| Compound | Case | Method | Remark | Result |
|---|---|---|---|---|
| hydroxylated monoclinic HfO₂(001) surface (7.6 bridging OH/nm²) | Cl atom (bonded to Hf of the surface; accepting an H bond from O) of reacted HCl (split into Cl (on Hf) and H (on O)), areal coverage of 0.95 per square nanometer | PBEsol ΔSCF on r2SCAN+rVV10 geometries | not checked against measurements; other products may be lower | core-level Cl 2p3/2 binding-energy shift (relative to Cl bonded to H in gaseous HCl) -4.19 eV |
| a-InGaZnO₄ (6.9 OH/nm²) | Cl atom (in Cl4Ta; bonded to Ta; accepting an H bond from O; one of 2 alike) of reacted TaCl5 (split into Cl4Ta (on In and O) and Cl (on Ga)), areal coverage of 0.86 per square nanometer | r2SCAN ΔSCF on r2SCAN+rVV10 geometries | not checked against measurements; one small patch, and a learned potential made the glass; the surface is metastable, as it has a lower form; other products may be lower | core-level Cl 2p3/2 binding-energy shift (relative to Cl bonded to Ta in gaseous TaCl5, a mean over 5 such atoms) -2.44 eV; initial-state part of the Cl 2p3/2 shift (relative to Cl bonded to Ta in gaseous TaCl5, a mean over 5 such atoms) -1.54 eV; final-state (screening) part of the Cl 2p3/2 shift (relative to Cl bonded to Ta in gaseous TaCl5, a mean over 5 such atoms) -0.90 eV |
| pristine W(110) | Cl atom (in Cl2Nb; bonded to Nb, and to W of the surface; one of 2 alike) of reacted NbCl5 (split into Cl2Nb (on W) and 3 × Cl (on W)), areal coverage of 0.88 per square nanometer | PBEsol ΔSCF on r2SCAN+rVV10 geometries | not checked against measurements; other products may be lower | core-level Cl 2p3/2 binding-energy shift (relative to Cl bonded to Nb in gaseous NbCl5, a mean over 5 such atoms, after adding the adsorbate-free surface's work function) -1.77 eV |
| hydroxylated monoclinic ZrO2(-111), with 4.5 bridging OH per nm² | Cl atom (in C10H10ClHf; bonded to Hf; accepting an H bond from O) of reacted HfCp2Cl2 (split into C10H10ClHf (on O) and Cl (on Zr)), coverage 0.75 per nm² | r2SCAN ΔSCF on r2SCAN+rVV10 geometries | not checked against measurements; other products may be lower | core-level Cl 2p3/2 binding-energy shift (relative to Cl bonded to Hf in gaseous HfCp2Cl2) -0.47 eV; initial-state part of the Cl 2p3/2 shift (relative to Cl bonded to Hf in gaseous HfCp2Cl2) 0.47 eV; final-state (screening) part of the Cl 2p3/2 shift (relative to Cl bonded to Hf in gaseous HfCp2Cl2) -0.94 eV |
| bare amorphous Al2O3 | Cl atom (bonded to Zr, and to Al of the surface; one of 2 alike) of intact adsorbed ZrCl4, coverage 0.90 per nm² | PBEsol ΔSCF on r2SCAN+rVV10 geometries | not checked against measurements; one small patch, and a learned potential made the glass; at best metastable, as a reacted form is lower | core-level Cl 2p3/2 binding-energy shift (relative to Cl bonded to Zr in gaseous ZrCl4) -0.67 eV |
| zb-ZnS(110) with one H₂S per outermost Zn, 1/3 dissociated into SH + H | Cl atom (in Cl5Si2; bonded to Si; accepting an H bond from S; one of 5 alike) of the adsorbed product of the step S-H* + Si2Cl6 → S-Si(SiCl3)Cl2* + HCl (SiCl3 = trichlorosilyl), areal coverage of 0.82 per square nanometer | r2SCAN ΔSCF on r2SCAN+rVV10 geometries | not checked against measurements; the surface is metastable, as it has a lower form; the product may have lower forms | core-level Cl 2p3/2 binding-energy shift (relative to Cl bonded to Si in gaseous Si2Cl6) -1.66 eV; initial-state part of the Cl 2p3/2 shift (relative to Cl bonded to Si in gaseous Si2Cl6) -0.35 eV; final-state (screening) part of the Cl 2p3/2 shift (relative to Cl bonded to Si in gaseous Si2Cl6) -1.31 eV |
| pristine Ir(111) | Cl atom (in Cl2MoO; bonded to Mo) of the adsorbed product of the step MoO2Cl2 → MoOCl2* + O*, areal coverage of 0.98 per square nanometer | PBEsol ΔSCF on r2SCAN+rVV10 geometries | not checked against measurements; the product may have lower forms | core-level Cl 2p3/2 binding-energy shift (relative to Cl bonded to Mo in gaseous MoO2Cl2, after adding the adsorbate-free surface's work function) -2.69 eV |
| bare Ag(111) | Cl atom (in Cl4Mo; bonded to Mo, and to 2 Ag of the surface) of the adsorbed product of the step MoCl5 → MoCl4* + Cl*, coverage 0.87 per nm² | r2SCAN ΔSCF on r2SCAN+rVV10 geometries | not checked against measurements; may be in another magnetic state; the product may have lower forms | core-level Cl 2p3/2 binding-energy shift (relative to Cl bonded to H in gaseous HCl, after adding the adsorbate-free surface's work function) -6.48 eV; initial-state part of the Cl 2p3/2 shift (relative to Cl bonded to H in gaseous HCl, after adding the adsorbate-free surface's work function) -0.36 eV; final-state (screening) part of the Cl 2p3/2 shift (relative to Cl bonded to H in gaseous HCl, after adding the adsorbate-free surface's work function) -6.12 eV |
| bare β-Si3N4(10-10) | Cl atom (bonded to Si; one of 3 alike) of intact adsorbed SiCl4, coverage 0.76 per nm² | PBEsol ΔSCF on r2SCAN+rVV10 geometries | not checked against measurements; at best metastable, as a reacted form is lower | core-level Cl 2p3/2 binding-energy shift (relative to Cl bonded to Si in gaseous SiCl4) -0.02 eV |
| bare bixbyite In2O3(111) | Cl atom (in Cl4Ta; bonded to Ta; one of 2 alike) of reacted TaCl5 (split into Cl4Ta (on In and O) and Cl (on In)), coverage 0.56 per nm² | HSE06 ΔSCF on r2SCAN+rVV10 geometries | not checked against measurements; other products may be lower | core-level Cl 2p3/2 binding-energy shift (relative to Cl bonded to Ta in gaseous TaCl5, a mean over 5 such atoms) -2.16 eV |
| bare, unpassivated (001) surface of the C54 polymorph of TiSi₂ | Cl atom (bonded to Si) of intact adsorbed SiH3Cl, areal coverage of 0.64 per square nanometer | PBEsol ΔSCF on r2SCAN+rVV10 geometries | not checked against measurements; the thin slab distorts; the surface is metastable, as it has a lower form; at best metastable, as a reacted form is lower | core-level Cl 2p3/2 binding-energy shift (relative to Cl bonded to Si in gaseous SiH3Cl, after adding the adsorbate-free surface's work function) -3.68 eV |
| bare cubic TaN(100), distorted | Cl atom (bonded to Ta of the surface; one of 3 alike) of reacted SnCl4 (split into Cl2Sn (on Ta) and 2 × Cl (on Ta)), coverage 0.65 per nm² | PBEsol ΔSCF on r2SCAN+rVV10 geometries | not checked against measurements; the thin slab distorts; the surface is metastable, as it has a lower form; the slab is probably too thin, so it may be 0.4 eV off; other products may be lower | core-level Cl 2p3/2 binding-energy shift (relative to Cl bonded to Sn in gaseous SnCl4, after adding the adsorbate-free surface's work function) -4.22 eV |
| Mo(110) with half a monolayer of O adsorbed at three-fold hollows in a (2×1) pattern | Cl atom (in Cl4Ta; bonded to Ta; one of 2 alike) of reacted TaCl5 (split into Cl4Ta (on Mo and O) and Cl (on Mo)), areal coverage of 0.89 per square nanometer | r2SCAN ΔSCF on r2SCAN+rVV10 geometries | not checked against measurements; other products may be lower | core-level Cl 2p3/2 binding-energy shift (relative to Cl bonded to Ta in gaseous TaCl5, a mean over 5 such atoms, after adding the adsorbate-free surface's work function) -2.47 eV; initial-state part of the Cl 2p3/2 shift (relative to Cl bonded to Ta in gaseous TaCl5, a mean over 5 such atoms, after adding the adsorbate-free surface's work function) -0.63 eV; final-state (screening) part of the Cl 2p3/2 shift (relative to Cl bonded to Ta in gaseous TaCl5, a mean over 5 such atoms, after adding the adsorbate-free surface's work function) -1.84 eV |
| bare α-quartz SiO2(0001), closed by siloxane bridges | Cl atom (bonded to Al; one of 3 alike) of intact adsorbed AlCl3, coverage 0.70 per nm² | HSE06 ΔSCF on r2SCAN+rVV10 geometries | not checked against measurements | core-level Cl 2p3/2 binding-energy shift (relative to Cl bonded to Al in gaseous AlCl3) -1.93 eV |
| pristine Rh(111) | Cl atom (bonded to Mo, and to Rh of the surface; one of 2 alike) of intact adsorbed MoOCl4, areal coverage of 1.01 per square nanometer | PBEsol ΔSCF on r2SCAN+rVV10 geometries | not checked against measurements; at best metastable, as a reacted form is lower | core-level Cl 2p3/2 binding-energy shift (relative to Cl bonded to Mo in gaseous MoOCl4, after adding the adsorbate-free surface's work function) -2.13 eV |
| gaseous aluminium monochloride (AlCl) | Cl atom (bonded to Al), isolated molecular species | all-electron r2SCAN ΔSCF on r2SCAN+rVV10 geometries | its lab check passed, but lacked some of these elements | core-level Cl 2p3/2 binding-energy shift (relative to Cl bonded to H in gaseous HCl) -1.91 eV |